* LiLaSi (P63/mmc): r²SCAN theoretical density 4.12 g/cm³, cohesive energy 4.00 eV per atom, density of states at the Fermi level 0.121 per eV per atom
* FeS5Th2 (C2/c, monoclinic): r²SCAN theoretical density 6.53 g/cm³, E_hull (compound itself excluded from the hull) 20 meV/atom, cohesive energy 5.77 eV per atom
* SbBO3 (R3m): r2SCAN+rVV10 theoretical density 4.77 g/cm³, cohesive energy 5.44 eV per atom
* Cs2F6GaTl (Fm-3m, cubic): r²SCAN theoretical density 5.65 g/cm³, E_hull (compound itself excluded from the hull) -37 meV/atom, cohesive energy 4.00 eV per atom
* B2CuRh5Sc2 (P4/mbm, tetragonal): r²SCAN theoretical density 8.84 g/cm³, E_hull (compound itself excluded from the hull) -31 meV/atom, cohesive energy 5.93 eV per atom, density of states at the Fermi level 0.50 per eV per atom
* Cr2ISeTe (Pnma, orthorhombic): r²SCAN theoretical density 4.79 g/cm³, cohesive energy 3.19 eV per atom
* NdAgPb (P63mc): GGA-PBE theoretical density 9.49 g/cm³, E_hull (compound itself excluded from the hull) -69 meV/atom, density of states at the Fermi level 0.16 per eV per atom
* CaO6V2Y (P2_1, monoclinic): r2SCAN+U theoretical density 4.93 g/cm³, E_hull (compound itself excluded from the hull) -7 meV/atom